Calculated properties

## Y3Ni4I (P-6m2)
r²SCAN+rVV10 results
remark: the magnetic order is undecided
net magnetization: 0.00 Bohr magnetons per atom

## LaPt (Pmma), (110) surface
r²SCAN+rVV10 results
work function φ: 2.83 eV

## LiAlS2 (F-43m)
r2SCAN results
formation energy from the elements: -1.29 eV atom⁻¹

## monoclinic As2Se3
HSE06 results
calculated smallest direct gap: 2.24 eV
experiment: As2Se3 (phase not stated): smallest direct gap 2.0 eV (single crystal, 300 K, optical absorption)

## 4H-SiC:Ga,Ge ([Ga] = 10^19.5 cm⁻³, [Ge] = 10^20.7 cm⁻³, growth temperature 2200 °C, anion share 1)
r²SCAN results
log10 of the p-type carrier density in 1/cm³: 18.56
common logarithm of the compensating charge per cubic centimetre: 14.51
supersaturation (μ − μ_sat): -0.172 eV

## ordered LaBr1.5Cl1.5 (P-6)
PBEsol ΔSCF estimate results
predicted Ce³⁺ 5d level position below the host CBM: 0.53 eV

## Na2BaSnTe4 (I-42m)
HSE06 results
calculated smallest direct gap: 1.13 eV

## RbBiRh2O6 (R-3)
PBEsol results
formation energy from the elements: -1.12 eV atom⁻¹